Simulation summary

Compound  Space group  Case  Method  Remark  Result
ilmenite NiTiO3  R-3  Mn substituting for Ti, 25% Mn  DFT (PBEsol)  not the ground state  net spin magnetic moment per cell 11 μB; maximum atom-resolved spin moment 2.604 μB
SiSe2  P2_1/c, monoclinic  chromium at the silicon position (site 1 of 2), 1/8 substitution  DFT-LDA  -  net spin magnetic moment per cell 2 μB; maximum atom-resolved spin moment 1.925 μB
BaFe2P2O8  R-3, rhombohedral  tin at the phosphorus position, x_Sn = 25%  LDA+U  -  net spin magnetic moment per cell 17 μB; maximum atom-resolved spin moment 4.114 μB
MgH4O2At2  C2/m, monoclinic  nitrogen at the oxygen position, 1/8 substitution  DFT (PBEsol)  -  net spin magnetic moment per cell 1 μB; maximum atom-resolved spin moment 0.482 μB
ilmenite-type CuVO3  R-3, rhombohedral  cadmium at the vanadium position, 1/8 substitution  DFT (PBEsol)  -  net spin magnetic moment per cell 3 μB; maximum atom-resolved spin moment 0.346 μB
Ni7Sn  Fm-3m  neutral Ni vacancy (next to 12 Ni), 32-atom cell  HISS  -  net spin magnetic moment per cell 22.2 μB; maximum atom-resolved spin moment 0.986 μB
CaCuW2O8  P-1, triclinic  neutral hydrogen at an interstitial site, calculated in a cell of 36 atoms  DFT (PBEsol)  -  net spin magnetic moment per cell 2 μB; maximum atom-resolved spin moment 0.508 μB
ScHf2NbO8  I-4, tetragonal  neutral antisite scandium on the hafnium sublattice (8-fold site), calculated in a cell of 24 atoms  r2SCAN meta-GGA  -  net spin magnetic moment per cell 1 μB; maximum atom-resolved spin moment 0.102 μB
orthorhombic BeSiN2  -  platinum at the beryllium position, 1/8 substitution  r2SCAN-L  -  net spin magnetic moment per cell 2 μB; maximum atom-resolved spin moment 1.055 μB
B3P2Sb  P3m1, trigonal  neutral vacancy on the boron sublattice (site 5 of 6), calculated in a cell of 48 atoms  OFR2  doubtful  net spin magnetic moment per cell 0.250 μB; maximum atom-resolved spin moment 0.061 μB
zinc-blende MgSe  F-43m, cubic  niobium at the magnesium position, 1/27 substitution  DFT (PBEsol)  doubtful: the moment doesn't fit the electron count, so bands are partly filled on this k-mesh  net spin magnetic moment per cell 2.75 μB; maximum atom-resolved spin moment 1.645 μB
RuIn2BiO8  Cmmm, orthorhombic  neutral antisite ruthenium on the indium sublattice, calculated in a cell of 24 atoms  HSE06 hybrid DFT  doubtful: the cells may be in different spin or electronic states, so their differences needn't come from the stated change  net spin magnetic moment per cell 7 μB; maximum atom-resolved spin moment 1.816 μB
W2S3Se  P3m1  Ta substituting for W (next to 3 S and 3 Se), 25% Ta  DFT-LDA  doubtful  net spin magnetic moment per cell 0.000 μB; maximum atom-resolved spin moment 0.000 μB
CoC6N6H8O2  C2/m, monoclinic  neutral vacancy on the hydrogen sublattice (site 2 of 3), calculated in a cell of 46 atoms  r2SCAN meta-GGA  -  net spin magnetic moment per cell 7 μB; maximum atom-resolved spin moment 2.874 μB
Y2SiMoO8  C2, monoclinic  neutral fluorine at an interstitial site, calculated in a cell of 24 atoms  HLE16  -  net spin magnetic moment per cell 1 μB; maximum atom-resolved spin moment 0.333 μB
Tl3AsSe3  R3m, rhombohedral  neutral vacancy on the arsenic sublattice, calculated in a cell of 28 atoms  DFT (PBEsol)  doubtful  net spin magnetic moment per cell 0.303 μB; maximum atom-resolved spin moment 0.039 μB
Rb2AsP2  Fmmm, orthorhombic  tin at the arsenic position, 1/6 substitution  DFT (PBEsol)  doubtful  net spin magnetic moment per cell 0.318 μB; maximum atom-resolved spin moment 0.034 μB
Co-åkermanite (Ca2CoSi2O7)  -  indium at the cobalt position, 1/4 substitution  r2SCAN meta-GGA  -  net spin magnetic moment per cell 10 μB; maximum atom-resolved spin moment 2.542 μB
RbYIn2I6  R3  neutral I vacancy (2-fold site), 30-atom cell  DFT-LDA  -  net spin magnetic moment per cell 0.999 μB; maximum atom-resolved spin moment 0.310 μB
HfSn2S6  -  bismuth at the tin position in a sheet, 1/8 substitution  DFT (PBEsol)  doubtful  net spin magnetic moment per cell 0.500 μB; maximum atom-resolved spin moment 0.043 μB
CsGaSe2  C2, monoclinic  neutral vacancy on the cesium sublattice, calculated in a cell of 32 atoms  r2SCAN+rVV10  -  net spin magnetic moment per cell 1 μB; maximum atom-resolved spin moment 0.093 μB
MgY2GeO6  R-3  neutral Ge vacancy, 40-atom cell  PBEsol+SOC  -  net spin magnetic moment per cell 3.999 μB; maximum atom-resolved spin moment 0.413 μB; maximum on-site orbital magnetic moment (absolute value) 0.004 μB
Fe5Sn  P-3m1, trigonal  neutral antisite tin on the iron sublattice (next to 8 Fe and 3 Sn), calculated in a cell of 36 atoms  DFT (PBEsol)  doubtful  net spin magnetic moment per cell 64.49 μB
Cs2NaAlF6  Fm-3m, cubic  sulfur at the fluorine position, 1/24 substitution  DFT-LDA  -  net spin magnetic moment per cell 1 μB; maximum atom-resolved spin moment 0.913 μB